DFT results

GGA-PBEsol gives a (100) film of IrO2 (about 11 Å thick, with Se for the outermost O) a work function of 4.99 eV.
GGA-PBEsol predicts that L10 PtNi(110) surface (film thickness 9.5 Å) has a work function of 5.43 eV.
GGA-PBE gives trigonal Te(10-11) surface (P3_221, no. 154) (film thickness 5.3 Å) a work function of 4.54 eV. When Te (P3121) is measured, the work function is 4.7 eV (polycrystal, preferred literature value).
GGA-PBE gives NaCl-type YS(001) surface (film thickness 16.6 Å) a work function of 2.40 eV.
GGA-PBE gives a slab cut parallel to the (100) plane of SnGe (thickness ≈ 11 Å) a work function of 4.16 eV.
RPBE predicts that Mo2WSi6(001) surface (C222, no. 21) (film thickness 6.6 Å) has a work function of 4.32 eV.
r²SCAN predicts that CrTiP(10-10) surface (P-62m, no. 189) (film thickness 5.5 Å) (remark: doubtful) has a work function of 4.01 eV.
SCAN predicts that a slab cut parallel to the (010) plane of NbTa (approximately 14 Å thick, {110} in cubic notation, with hafnium replacing the outermost niobium) has a work function of 4.64 eV.
GGA-PBEsol gives C54 TiGe2(100) surface (film thickness 7.5 Å) a work function of 4.08 eV.
revPBE gives CoIrSi2(100) surface (P2_1, no. 4) (film thickness 9.1 Å) a work function of 4.54 eV.
r²SCAN gives the (10-11) surface of PdIr (R-3m) (7.1 Å film) a work function of 5.06 eV.
optB88-vdW predicts that the (0001) surface of LiAg2 (P-3m1) (6.9 Å film) has a work function of 4.45 eV.